Computed values

the a fault with a vector of about [0.32 -0.5 0.18], which began as the Al-rich antiphase boundary on (1 0 1) with displacement vector 1/2[1 -1 0] in L12 Al3Sc was studied in LAK + Landauer transport (remark: the same calculation in r2SCAN missed its lab check on pure metals' clean boundaries; it slid to another displacement vector as it relaxed), where its specific resistance (resistance × area) equals 0.751 fΩ m², its 1 − T̄ (T̄ = mean electron transmission probability) equals 30.0 % and its ballistic Landauer conductance per unit area equals 0.3996 ×10¹⁵ S/m².
Within ωB97M-V//ωB97X-D3(BJ), the gas-phase electron-impact dissociative ionization e + RuI2(CO)3 → RuI2(CO)2⁺ + CO + 2e (remark: not checked against measurements) is found to have an Eth (thermochemical, 0 K) of 9.80 eV.
e + SnClI3 → Cl + SnI3+ + 2e (dissociative ionization, gas phase) was studied in r²SCAN-D4//ωB97X-D3(BJ) (remark: not checked against measurements), where its Eth (thermochemical, 0 K) equals 11.07 eV.
A P-for-Hf substitution (P_Hf) in monoclinic HfO2 (charge -1, atom: P with 3 O at 1.65 to 1.70 Å, part of the defect) was studied in HSE06 ΔSCF on r²SCAN geometries (remark: such values missed their lab check, which had only other elements), where its P 2p binding energy minus that of phosphorus substituting for hafnium in charge state +1 equals -2.70 eV.